DFT results

| crystal | theory | remark | hopping diffusion barrier in the easiest direction [eV] |
|---|---|---|---|
| single Ni adatom on a pseudomorphic Ni monolayer on Cu(111) | r²SCAN+rVV10 | not checked against measurements; the added element's arrangement is assumed | 0.135 |
| a single Cu adatom on Ru(0001) with a quarter monolayer of O | r²SCAN+rVV10 | not checked against measurements; the slab's magnetism may be an artefact; the added element's arrangement is assumed | 0.237 |